Calculated properties

the gas-phase dissociation CuCl(NMe3)⁺ → Cu(NMe3) + Cl⁺ by ωB97M-V//ωB97X-D3(BJ) (remark: not checked against measurements; the double hybrid and the other functionals disagree) => reaction energy for dissociation at 0 K 9.50 eV
water-solvated [Ce(OH)3(H2O)3] complex, distorted octahedron, spin multiplicity 2 by B3LYP-D4/C-PCM with no outer waters => length of the shortest Ce–OH bond 2.248 Å, longest Ce–O(hydroxide) bond length 2.297 Å, shortest cerium–water bond length 2.680 Å, longest Ce–O(H2O) bond 2.700 Å
α-quartz SiO2, interstitial Cu atom, charge 0, spin 1/2, about C2 symmetry, nucleus: O with 2 Si at 1.61 to 1.62 Å, 3.35 Å from the atom with the most spin, mean of 2 alike by DD-PBE0 on HSE06 geometries (remark: this charge is never the stable one) => a_iso(¹⁷O) -6.08 MHz, axial component of the ¹⁷O hyperfine tensor, (A∥ − A_iso)/2 -0.73 MHz, nuclear quadrupole coupling constant of ¹⁷O -5.57 MHz, spin-up minus spin-down electron count in the atom's Voronoi cell 0.010 electrons
surface reaction N2(ad) → 2 N(ad) on Ru(0001) with coadsorbed NH (5.9 nm⁻²), surface cell area 1.02 nm² by r2SCAN+rVV10//rev-vdW-DF2 (remark: the same calculation in rev-vdW-DF2 missed its lab check on clean surfaces' barriers; the barrier may be too high, as the path starts above the reactants' lowest state) => reaction barrier measured from the adsorbed reactant 2.10 eV, activation energy of the reverse reaction from the separately adsorbed products 2.73 eV, transition-state energy relative to the gas-phase reactant 1.16 eV, coverage-induced shift of the transition-state energy from its clean-surface value, both relative to the gas phase 0.55 eV
amorphous Al2O3 with 7.2 OH/nm², reaction CoCp(CO)2 → Co(CO)2* + C5H5* (CoCp(CO)2 = dicarbonyl(cyclopentadienyl)cobalt), 1.11 nm² supercell by rev-vdW-DF2//r2SCAN+rVV10 (remark: r2SCAN+rVV10 missed its lab check on barriers; a higher saddle may lie on the way; includes a surface proton's move; one patch of a glass that a learned potential made; other bonds change too; the saddle covers only part of the step; the slab has a lower form) => activation energy Ea referenced to the adsorbed state 2.34 eV
ZB InP, Ta on the In site, charge state +2 by hybrid DFT (HSE06) (remark: from a small supercell, whose images affect the defect strongly) => separation between the tantalum atom and each of its 4 nearest phosphorus atoms 2.41 Å, Ta–P stretching force constant for the 4 nearest P neighbors 9.7 eV/Å²
the gas-phase dissociative electron attachment e⁻ + PtF5 → PtF4⁻ + F by r2SCAN-D4//ωB97X-D3(BJ) (remark: not checked against measurements) => minimum energy thermochemically required for the reaction at 0 K -3.16 eV
Os grown pseudomorphically on Pt(111) by rev-vdW-DF2 (remark: the same calculation in r2SCAN+rVV10 missed its lab check on wetting) => formation energy per atom of monolayer 1 relative to the unstrained bulk metal (negative = wetting) 0.92 eV, formation energy per atom of monolayer 2 relative to the unstrained bulk metal -0.23 eV, formation energy per atom of monolayer 3 relative to the unstrained bulk metal -0.01 eV, first-monolayer wetting energy per unit area relative to the bulk metal (negative = wetting) 2.19 J m⁻², average energy per atom to desorb the whole first monolayer as free atoms 7.79 eV, energy per film atom to move the first monolayer from on top of the substrate to just below its top layer -0.67 eV
reduced-density amorphous InGaZnO4 (ρ = 4.75 g cm⁻³), O atom (bonded to 4 Zn; 3.64 Å from the defect) at an O vacancy (charge 0; the missing O was bonded to 1 In and 2 Ga; nearest metals Ga at 1.5 Å, In at 1.9 Å, Ga at 2.7 Å, Zn at 3.2 Å and Zn at 3.3 Å) by HSE06 on r2SCAN geometries (remark: such values missed their lab check; a learned potential made the glass) => C_Q (e²qQ/h) of ¹⁷O 3.25 MHz
amorphous 2:1:2 indium-gallium-zinc oxide, O atom (neighbours Ga at 1.82 Å (which has 4 O), Zn at 2.01 Å (4 O), In at 2.08 Å (4 O); 2.77 Å from the defect) at an O vacancy (charge +2; the missing O was bonded to 1 Ga and 3 Zn; nearest metals Ga at 2.1 Å, Zn at 2.2 Å, Zn at 2.3 Å, Zn at 2.7 Å and Zn at 3.2 Å), 1 eV smearing, energy calibration from the experimental ZnO peak position by r2SCAN with half a core hole (remark: not checked against measurements; a learned potential made the glass; includes a lasting rearrangement of the glass) => O K-edge absorption intensity at the top of peak 1 of 3 (as a cross section) 0.89 Mb, O K-edge XAS peak cross-section (peak 2 of 3) 0.95 Mb, peak absorption cross section σ_peak at the oxygen K edge (3rd peak out of 3) 0.59 Mb
adsorbate-free In2O3(111) in the bixbyite structure, surface In atom (bonded to 5 O, and to N of the adsorbate; 0.7 Å below the adsorbate-free surface's top heavy atom; one of 2 alike) beside the adsorbed product of the step SiMe3(NMe2) → SiMe3* + NMe2*, at a coverage of 0.56/nm² by r2SCAN ΔSCF on r2SCAN+rVV10 geometries (remark: its lab check passed, but had no case like this; the product may have lower forms) => In 3d5/2 BE shift from the substrate signal -0.29 eV, In 3d5/2 CLS in the initial-state approximation, relative to the substrate peak -0.33 eV, screening component of the substrate-referenced indium 3d5/2 binding-energy shift 0.04 eV
bare Mo(110) versus amorphous SiO2 with 4.1 OH per nm², initial uptake of MoCl5 after the inhibitor butyl(dimethylamino)dimethylsilane (100 Pa; a full layer wherever it stays), precursor at 10 Pa by transition-state theory on r2SCAN+rVV10 (no better than guessing on published processes) (remark: this method missed its lab check on sticking probabilities; first steps on ideal surfaces, not a film's selectivity; one patch of a glass that a learned potential made; the slab has a lower form; this approach missed its lab check on selectivity; uptake on Mo(110) is rough; uptake on SiO2 is rough) => log10 of the uptake selectivity for Mo(110) over SiO2 (ratio of rates) at 250 °C 9.7, log10 of the uptake selectivity for Mo(110) over SiO2 (ratio of rates) at 400 °C 8.6
one Ne atom on free-standing graphene with a six-atom hole (one ring) whose 6 rim atoms each carry one H by r2SCAN+rVV10 => zero-point energy correction at the permeation transition state relative to the free gas 0.034 eV
amorphous HfO2 with 6.7 OH/nm², reaction [C6H6N]* + HfI4 → I* + [C6H6N]HfI3 at a full inhibitor layer of aniline (bound by aniline + OH* → C6H6N* + H2O; 4.2 per nm²), 1.19 nm² supercell by ωB97M-V//r2SCAN+rVV10 (remark: not checked against measurements; one patch of a glass that a learned potential made) => energy of the adsorbed products relative to the separated reactants -0.79 eV, energy of the separated products relative to the separated reactants 0.20 eV
β-Si3N4(0001) terminated with 6.0 NH2 and 6.0 NH groups per nm², reaction N-Ta(NMe2)4* + NH3 → N-Ta(NH2)(NMe2)3* + HNMe2 (co-reactant's ligand exchange; following N-H* + Ta(NMe2)5 → N-Ta(NMe2)4* + HNMe2; the grafted Ta is bonded to one NH of the surface), 1.50 nm² surface cell by r2SCAN+rVV10 => TS distance between the H and N atoms that become bonded 1.39 Å, TS distance between the Ta and N atoms that become bonded 2.22 Å, transition-state interatomic distance of the N–H bond broken in the reaction 1.24 Å, transition-state interatomic distance of the Ta–N bond broken in the reaction 2.38 Å, νi(TS), lower bound 1217 1/cm
dissociation of adsorbed SiI2CH2CHCH2 into adsorbed CH2CHCH2 and SiI2 on the Si-terminated CoSi2(111) surface by r2SCAN+rVV10//rev-vdW-DF2 (remark: the same calculation in rev-vdW-DF2 missed its lab check) => reaction barrier measured from the adsorbed reactant 0.83 eV